Simulation summary

Within r2SCAN+D3(BJ), RbKNaTiOF₅ (Imm2) (remark: doubtful: the cell and its end members may not have kept one structure) is found to have an enthalpy of mixing ΔH_mix from the I4mm end members K₂NaTiOF₅ and Rb₂NaTiOF₅ of 1.944 meV per atom.